[r²SCAN] h-BN-like ZnO with 4.17% Zr and 4.17% compensating vacancies on the cation sublattice, constrained to be planar, stress-free, one quasi-random Zn44Zr2O48 cell (remark: not checked against measurements): a = 3.432 Å, unit-cell edge c = 4.482 Å
[r2SCAN+rVV10] lutetium-doped GaN, hexagonal BN-like polymorph with planarity enforced, 33.3% cation-site doping, clamped to the wurtzite phase's (0001) plane at -1% biaxial strain, one quasi-random Ga32Lu16N48 cell (remark: not checked against measurements): a = 3.324 Å, unit-cell edge c = 5.146 Å
[r2SCAN+rVV10] wurtzite ZnS with 16.7% Mg on the cation sublattice, stress-free, one quasi-random Zn40Mg8S48 cell (remark: not checked against measurements): a = 3.828 Å, unit-cell edge c = 6.265 Å
[r²SCAN] layered hexagonal (held flat) ZnO with Ti on 4.17% of the cation sites and compensating vacancies on 4.17% of the cation sites, stress-free, one quasi-random Zn44Ti2O48 cell (remark: not checked against measurements): a = 3.418 Å, unit-cell edge c = 4.468 Å
[r²SCAN] Al3Ni2 (space group No. 164), D513 structure: lattice constant a = 4.002 Å, unit-cell edge length c = 4.860 Å [observed: a = 4.036, c = 4.901 Å (hexagonal)]
[DFT-LDA] B1-phase AlN with Li occupying 4.17% and P occupying 4.17% of cation sites, stress-free, one quasi-random Al44Li2P2N48 cell (remark: not checked against measurements): a = 4.008 Å
[GGA-PBEsol] (B, Lu) co-doped layered hexagonal AlN with 16.7% B and 16.7% Lu on the cation sites, layers held flat, stress-free, one quasi-random Al32B8Lu8N48 cell (remark: not checked against measurements): a = 3.279 Å, unit-cell edge c = 4.582 Å
[DFT-LDA] wurtzite ZnO with Ca on 25% of the cation sites, (0001) film at +3% biaxial strain, one quasi-random Zn36Ca12O48 cell (remark: not checked against measurements): a = 3.423 Å, unit-cell edge c = 4.932 Å
[GGA-PBEsol] B1-phase GaN with Ca occupying 12.5% and Sn occupying 12.5% of cation sites, stress-free, one quasi-random Ga36Ca6Sn6N48 cell (remark: not checked against measurements): a = 4.436 Å
[DFT-LDA] zinc blende GaN co-doped with 16.7% Sr and 16.7% Sn on the cation sites, stress-free, one quasi-random Ga32Sr8Sn8N48 cell (remark: not checked against measurements): a = 4.688 Å
[GGA-PBEsol] rutile TiO2 with 1 Lu for Ti and 1 Ta for Ti in 16 formula units, lowest arrangement found, stress-free, space group Cm, the ideal rutile cell's axes a ≤ b (remark: not checked against measurements; the rutile cell can't hold a distortion that may lower it): lattice constant a = 4.626 Å, lattice parameter b = 4.626 Å, cell parameter along the c axis = 2.979 Å, V per formula unit = 31.87 Å3, maximum deviation of the cell angles from 90° = 0.3 degrees
[DFT-LDA] layered hexagonal (held flat) GaN with Be on 16.7% of the cation sites and Ti on 16.7% of the cation sites, stress-free, one quasi-random Ga32Be8Ti8N48 cell (remark: not checked against measurements): a = 3.231 Å, unit-cell edge c = 4.586 Å
[r²SCAN] polar orthorhombic (space group No. 29) ZrO2 co-substituted with La (6.25% of cation sites) and Sc (6.25% of cation sites) plus compensating O-site vacancies (3.12% of O sites), stress-free, one quasi-random Zr28La2Sc2O62 cell (remark: not checked against measurements; a more distorted form of the stress-free polar phase is lower): a = 5.301 Å, lattice constant b = 5.099 Å, unit-cell edge c = 5.153 Å
[DFT-LDA] zinc blende AlN co-doped with 12.5% In and 12.5% La on the cation sites, stress-free, one quasi-random Al36In6La6N48 cell (remark: not checked against measurements): a = 4.552 Å
[r2SCAN+rVV10] Ca-substituted ZnO in the zinc blende structure, with a Ca cation site fraction of 41.7%, stress-free, one quasi-random Zn28Ca20O48 cell (remark: not checked against measurements): a = 4.785 Å
[DFT-LDA] magnesium- and antimony-doped TiO2 anatase (4 Mg and 8 Sb in place of titanium in 12 formula units), lowest arrangement found, stress-free, space group Cm, the ideal anatase cell's axes a ≤ b (remark: not checked against measurements): lattice constant a = 3.904 Å, lattice parameter b = 3.904 Å, cell parameter along the c axis = 9.793 Å, V per formula unit = 37.31 Å3, maximum deviation of the cell angles from 90° = 0.3 degrees
[r²SCAN] Ti-doped polar orthorhombic Hf0.75Zr0.25O2 (Pca2₁) with Ti on 6.25% of cation sites, stress-free, one quasi-random Hf23Zr7Ti2O64 cell (remark: not checked against measurements): a = 5.252 Å, lattice constant b = 5.020 Å, unit-cell edge c = 5.055 Å
[DFT-LDA] perovskite GdScO3, (111) film at +2% biaxial strain, space group P21/c, pseudocubic axes a ≤ b ≤ c (remark: not checked against measurements): lattice constant a = 3.900 Å, lattice parameter b = 3.900 Å, cell parameter along the c axis = 3.974 Å, V per formula unit = 60.35 Å3, mean bridging-anion bond angle between neighbouring octahedra = 141.1 degrees, maximum deviation of the cell angles from 90° = 2.4 degrees
[r²SCAN] (Zn, Si) co-doped layered hexagonal AlN with 16.7% Zn and 16.7% Si on the cation sites, layers held flat, clamped to the wurtzite phase's (0001) plane at +2% biaxial strain, one quasi-random Al32Zn8Si8N48 cell (remark: not checked against measurements): a = 3.165 Å, unit-cell edge c = 4.433 Å
[HSE] polar orthorhombic (Pca21) HfO2 with Si on 3.12% of the cation sites and Ce on 3.12% of the cation sites, stress-free, one quasi-random Hf30SiCeO64 cell (remark: not checked against measurements): a = 5.271 Å, lattice constant b = 5.029 Å, unit-cell edge c = 5.063 Å
[GGA-PBEsol] zinc blende Al0.75Sc0.25N with Mg on 4.17% of the cation sites and Hf on 4.17% of the cation sites, stress-free, one quasi-random Al32Sc12Hf2Mg2N48 cell (remark: not checked against measurements): a = 4.530 Å
[DFT-LDA] layered hexagonal (held flat) Al0.67Sc0.33N with Mg on 4.17% of the cation sites and Hf on 4.17% of the cation sites, stress-free, one quasi-random Al28Sc16Hf2Mg2N48 cell (remark: not checked against measurements): a = 3.436 Å, unit-cell edge c = 4.263 Å
[GGA-PBEsol] (B, Lu) co-doped layered hexagonal AlN with 4.17% B and 4.17% Lu on the cation sites, layers held flat, stress-free, one quasi-random Al44B2Lu2N48 cell (remark: not checked against measurements): a = 3.288 Å, unit-cell edge c = 4.232 Å
[r²SCAN] co-substituted layered hexagonal Al0.67Sc0.33N (no buckling allowed) with Hf at a cation fraction of 2.08% and C at an anion fraction of 2.08%, stress-free, one quasi-random Al31Sc16HfCN47 cell (remark: not checked against measurements): a = 3.445 Å, unit-cell edge c = 4.311 Å